{"formula": "C9H8Cl2O", "sg": "P21/c", "xc": "r2SCAN + spin-orbit coupling", "hole-band spin splitting [meV]": 0.00, "linear spin-splitting coefficient for holes [eV Å]": 0.00, "spin-splitting energy ΔE (CB) [meV]": 0.00, "spin-splitting parameter α of the conduction band [eV Å]": 0.00}
{"formula": "Gd2H4Te", "sg": "R-3m", "xc": "r²SCAN", "EFG tensor eigenvalue Vzz for Gd [×10²¹ V/m²]": 5.48, "EFG asymmetry parameter η at the Gd site": 0.02, "magnitude of the Gd quadrupole coupling constant [MHz]": 168, "highest pure quadrupole resonance frequency of gadolinium [MHz]": 84.2, "EFG tensor eigenvalue Vzz for Te [×10²¹ V/m²]": 9.72, "EFG asymmetry parameter η at the Te site": 0.01}
{"formula": "La3Cu2Au4", "sg": "C2/m", "xc": "r²SCAN", "La-5d N(EF) per eV per La atom": 1.07, "La-4f N(EF) per eV per La atom": 0.14, "Cu-3d N(EF) per eV per Cu atom": 0.072, "Au-5d N(EF) per eV per Au atom": 0.058}
{"formula": "Cu8Ge3", "sg": "C2/m", "xc": "r²SCAN", "shear modulus [GPa]": 40.0, "Young's modulus [GPa]": 109, "Poisson coefficient": 0.37, "crystal density [g/cm^3]": 8.72, "incompressibility K [GPa]": 136, "universal elastic anisotropy index": 0.53}
{"formula": "Sc3VC3", "sg": "Cmcm", "xc": "r²SCAN", "ΔEf [eV per atom]": -0.6}
{"formula": "Hf2PdAl3", "sg": "P63/mmc", "xc": "r²SCAN", "μ_0M_s [T]": 0.15, "spin polarisation P(EF) [%]": -13}
{"formula": "Nb4V3Rh", "sg": "P4/mmm", "xc": "r²SCAN", "EFG tensor eigenvalue Vzz for Nb [×10²¹ V/m²]": 1.59, "EFG asymmetry parameter η at the Nb site": 0.45, "magnitude of the Nb quadrupole coupling constant [MHz]": 12.3, "highest pure quadrupole resonance frequency of niobium [MHz]": 2.01, "EFG tensor eigenvalue Vzz for Rh [×10²¹ V/m²]": 1.82, "EFG asymmetry parameter η at the Rh site": 0.00}
{"formula": "SrLaCuSeS2", "sg": "Cmcm", "xc": "r2SCAN+rVV10", "hole effective mass along the a axis [m_e]": 0.80, "hole effective mass along the c axis [m_e]": 2.0, "hole mass along the b-axis [m_e]": 5.5}
{"formula": "Bi6TaO12", "sg": "R-3", "xc": "r²SCAN", "free-carrier plasma energy without interband screening [eV]": 1.47, "unscreened plasma energy (minimum over polarisation directions) [eV]": 0.94, "αs (opaque sample) [%]": 82, "visible light transmittance of a 10 nm film [%]": 88, "average interband contribution to Im(ε) in the 800–2500 nm range": 1.9}
{"formula": "CsPd2S3", "sg": "R-3m", "xc": "r2SCAN+rVV10", "cell volume per atom [Å3/atom]": 25}
{"formula": "CuZn2", "sg": "Cmcm", "xc": "r²SCAN", "ΔEf [eV per atom]": -0.1, "lab value": "CuZn2 (phase not stated): formation enthalpy = -10.4 kcal/mol (298 K)"}
{"formula": "C12H16N4NiO4S", "sg": "C2/c", "xc": "r2SCAN+rVV10", "second-order elastic constant C46 [GPa]": 0.6}
{"formula": "CrNi12Zn3", "sg": "P4/mmm", "xc": "r²SCAN", "logarithmic volume derivative of the magnetic moment": 1.54, "incompressibility K [GPa]": 193}
{"formula": "lead bismuth oxyiodide (PbBiO2I)", "sg": "I4mm", "xc": "HSE", "calculated smallest direct band-gap energy Eg,dir [eV]": 3.06, "calculated SOC-corrected band gap [eV]": 2.05, "calculated direct band gap with SOC [eV]": 2.16, "lab value": "PbBiO2I (I4/mmm): band gap = 1.9 eV"}
{"formula": "MoCr2", "sg": "Fd-3m", "xc": "r²SCAN", "average atomic basin volume of molybdenum from Bader analysis [Å3]": 15.8, "average atomic basin volume of chromium from Bader analysis [Å3]": 11.5}
{"formula": "NbNiCuAl", "sg": "F-43m", "xc": "r²SCAN", "optical dielectric constant (real part, 633 nm)": 5.1, "ε2 at 633 nm": 21}
{"formula": "Ti3TaTe8", "sg": "R-3m", "xc": "r2SCAN+rVV10", "ε″ (interband, 0.5 eV)": 16, "ε″ (interband, 0.75 eV)": 25, "ε″ (interband, 1 eV)": 17, "ε″ (interband, 1.25 eV)": 12, "ε″ (interband, 1.5 eV)": 8.3, "ε″ (interband, 2 eV)": 4.8}
{"formula": "Ba2PdAu3", "sg": "Pmm2", "xc": "r²SCAN", "Ba 5p PDOS per atom integrated over occupied states": 6.0, "occupied Ba 5p band center relative to the Fermi level [eV]": -13.73, "Pd 4d PDOS per atom integrated over occupied states": 9.6, "occupied Pd 4d band center relative to the Fermi level [eV]": -2.15, "Au 5d PDOS per atom integrated over occupied states": 9.8, "occupied Au 5d band center relative to the Fermi level [eV]": -4.31}
{"formula": "Eu2ZnAl7", "sg": "P4mm", "xc": "r²SCAN", "EFG tensor eigenvalue Vzz for Zn [×10²¹ V/m²]": -1.11, "EFG asymmetry parameter η at the Zn site": 0.00, "magnitude of the Zn quadrupole coupling constant [MHz]": 3.27, "highest pure quadrupole resonance frequency of zinc [MHz]": 0.982}
{"formula": "RuPtGaAl", "sg": "F-43m", "xc": "r²SCAN", "average atomic basin volume of ruthenium from Bader analysis [Å3]": 18.4, "average atomic basin volume of platinum from Bader analysis [Å3]": 21.4, "average atomic basin volume of gallium from Bader analysis [Å3]": 10.4, "average atomic basin volume of aluminum from Bader analysis [Å3]": 4.8}
{"formula": "Cs4CeF7", "sg": "C2/m", "xc": "r2SCAN+U", "Cs 5p PDOS per atom integrated over occupied states": 5.9, "occupied Cs 5p band center relative to the valence band maximum [eV]": -8.93, "Ce 5d PDOS per atom integrated over occupied states": 1.0, "occupied Ce 5d band center relative to the valence band maximum [eV]": -5.93, "Ce 4f PDOS per atom integrated over occupied states": 1.2, "occupied Ce 4f band center relative to the valence band maximum [eV]": -0.47}
{"formula": "Y5InGa2", "sg": "I4/mcm", "xc": "r²SCAN", "shear modulus [GPa]": 38.7, "Young's modulus [GPa]": 95.7, "Poisson coefficient": 0.24, "crystal density [g/cm^3]": 5.37, "incompressibility K [GPa]": 60.1, "universal elastic anisotropy index": 0.56}
{"formula": "CaYAgTeSe2", "sg": "Cmcm", "xc": "r2SCAN+rVV10 shifted to the HSE06 gap", "refractive index along the a axis at 589 nm": 2.94, "b-axis refractive index at 589 nm": 2.99, "real part of the refractive index for E ∥ c at 589 nm": 2.98}
{"formula": "La2Au4Zn3In", "sg": "P-4m2", "xc": "r²SCAN", "ε″ (interband, 3 eV)": 7.8, "ε″ (interband, 5 eV)": 7.8}
{"formula": "La3PdCu2In3", "sg": "P-62m", "xc": "r²SCAN", "volume-normalized absorption cross section of a small nanosphere in water (400–700 nm) [μm²/μm³]": 17, "volume-normalized absorption cross section of a small nanosphere in water (700–1350 nm) [μm²/μm³]": 5.1}
{"formula": "ZnAlAsS", "sg": "R3m", "xc": "r²SCAN", "Zn 3d PDOS per atom integrated over occupied states": 10, "occupied Zn 3d band center relative to the valence band maximum [eV]": -6.85, "Al 3p PDOS per atom integrated over occupied states": 1.7, "As 4s PDOS per atom integrated over occupied states": 1.5, "occupied As 4s band center relative to the valence band maximum [eV]": -10.59, "As 4p PDOS per atom integrated over occupied states": 4.1}
{"formula": "CaMg9Pt2", "sg": "I41/amd", "xc": "r²SCAN", "R(450 nm) [%]": 67, "R(550 nm) [%]": 75, "R(633 nm) [%]": 76, "R(650 nm) [%]": 76}
{"formula": "CaMg2Zn", "sg": "P4/nmm", "xc": "r²SCAN", "cell volume per atom [Å3/atom]": 24}
{"formula": "Sc4BiSbN", "sg": "Cmcm", "xc": "r²SCAN", "second-order elastic constant C44 [GPa]": 25.7, "second-order elastic constant C55 [GPa]": 60.9, "second-order elastic constant C66 [GPa]": 25.6}
{"formula": "TlPdI2Br6", "sg": "P1", "xc": "r2SCAN+rVV10", "Pd spin moment magnitude (with SOC) [μB]": 0.38}
{"formula": "MnFeSiO4", "sg": "Pnma", "xc": "r2SCAN+U", "shortest Si–O bond length [Å]": 1.63, "shortest Mn–O bond length [Å]": 2.12, "shortest Fe–O bond length [Å]": 2.13}
{"formula": "Sr10Bi4O3", "sg": "I4/mmm", "xc": "r2SCAN+rVV10", "average atomic basin volume of strontium from Bader analysis [Å3]": 20.8, "average atomic basin volume of bismuth from Bader analysis [Å3]": 58.1, "average atomic basin volume of oxygen from Bader analysis [Å3]": 17.2}